compound  space group  case  functional  remark  result
TaSi2  P3112  Bi substituting for Ta, 1 in 9  GGA-PBEsol  -  density of states within about 0.4 eV of the Fermi level 0.321 states/eV per atom
strontium palladium antimonide (Sr$_{3}$Pd$_{4}$Sb$_{4}$)  No. 47  point defect Sb$_\text{Pd}^{×}$ (site 2 of 3), pure-element reservoirs, 33-atom supercell  GGA-PBEsol  -  formation energy 1.3 eV
rhombohedral Al$_{8}$Mn$_{5}$  -  point defect Ti$_\text{Al}$ (next to 8 Al and 3 Mn), 1 out of 16  r²SCAN  doubtful: the cells may be in different spin or electronic states, so their differences needn't come from the stated change  substitution energy -0.8 eV
V$_{2}$Pt$_{3}$ intermetallic  No. 139  -  MS-B86bl  -  density of states within about 0.4 eV of the Fermi level 0.749 states/eV per atom
Hg$_{3}$Mg$_{6}$S$_{5}$SeTe$_{3}$  No. 157  -  GGA-PBEsol  -  energy of mixing from HgMg2Se2Te and HgMg2S2Te in the P3m1 structure -1.358 meV/atom
magnesium beryllium nickel oxide (MgBe$_{5}$NiO$_{8}$)  No. 71  -  GGA-PBEsol  -  hole mass (harmonic mean over directions) 1.151 m_e; highest zone-centre vibration of the computed cell 847.4 cm⁻¹
ScPt2In  -  (110) film, about 9 Å thick, with Ga for the outermost In  HSE  -  work function 4.1 eV
hafnium zirconium molybdenum oxide (HfZrMoO$_{6}$)  No. 1  -  HSE  -  largest spin moment on one atom 1.730 μB
Ba$_{5}$F$_{2}$N$_{4}$Nb  No. 38  point defect C$_\text{N}$ (4-fold site), 1 out of 16  HSE  -  substitution energy 2.4 eV
WGeSi  Fmm2  Ni substituting for Si (site 2 of 3), 1 in 12  HSE  -  density of states within about 0.4 eV of the Fermi level 0.236 states/eV per atom
Ti3Sn  Pm-3m  Zn substituting for Sn, 25% Zn  mTASK  -  density of states within about 0.4 eV of the Fermi level 1.058 states/eV per atom
Au$_{4}$Ag$_{5}$In intermetallic  -  slab model of the (100) surface, around 7 Å in thickness, indices relative to the ordered structure's axes, outermost Ag exchanged for Cu  GGA-PBEsol  -  calculated band gap 0.0 eV
tantalum molybdenum chromium nitride (TaMo$_{2}$CrN$_{2}$)  No. 99  point defect Nb$_\text{Ta}$, 1 out of 4  r²SCAN  doubtful  density of states within about 0.4 eV of the Fermi level 0.378 states/eV per atom; spin polarisation near the Fermi level 16.42 %; net spin moment of the cell 7.696 μB; largest spin moment on one atom 2.480 μB
beryllium mercury zinc telluride (Be$_{3}$HgZn$_{2}$Te$_{6}$)  No. 156  point defect v$_\text{Te}^{×}$ (next to 3 Be and 1 Hg), 36-atom host supercell  r²SCAN  doubtful  net spin moment of the cell 0.446 μB; largest spin moment on one atom 0.041 μB
Ta2Pt2Se5Te3  P3m1  -  r²SCAN+D3(BJ)  -  lattice constant a 3.694 Å; lattice constant c 24.37 Å
B2NP  P-4m2  (100) surface, 4.3 Å film  PBEsol+D3(BJ)  -  calculated band gap 0.0 eV
MgPd$_{5}$Bi intermetallic  No. 123  point defect v$_\text{Mg}^{×}$, pure-element reservoirs, 28-atom supercell  GGA-PBEsol  -  formation energy 3.7 eV
chromium phosphide (CrP$_{4}$)  -  slab model of the (001) surface, slab thickness of about 11 Å  GGA-PBEsol  -  lattice constant a 5.146 Å; lattice constant b 5.914 Å; mean distance to the nearest neighbour 2.209 Å; height between the outermost atoms 8.985 Å
HfRuCoAl intermetallic  No. 216  point defect Sn$_\text{Al}$, 1 out of 8  r²SCAN  -  lattice constant a 6.139 Å; mean distance from the doped site to its 8 nearest neighbours 2.697 Å; change in volume per atom 1.268 %
Ag$_{2}$GeSTe$_{2}$  No. 36  (010) surface, 10.9 Å thick film  LDA  doubtful: it includes the strain energy of another functional's geometry  surface energy 0.3 J/m²
TiVFeCo  F-43m  (110) surface, 8.2 Å film  BEEF-vdW  -  calculated band gap 0.0 eV
cobalt silicide (Co$_{3}$Si)  No. 63  (010) surface, 11.0 Å thick film  r²SCAN  doubtful: it includes the strain energy of another functional's geometry  surface energy 2.3 J/m²
ordered YTe$_{0.5}$S$_{0.5}$  No. 160  point defect I$_\text{Te}$, 1 out of 13  PET-OMAD-S (machine-learned potential)  -  substitution energy 0.7 eV
TiZnGa intermetallic  -  slab model of the (11$\bar{2}$0) surface, thickness ≈ 8 Å, Al substituted for the outermost Ga  GGA-PBEsol  -  density of states within about 0.2 eV of the Fermi level 0.738 states/eV per atom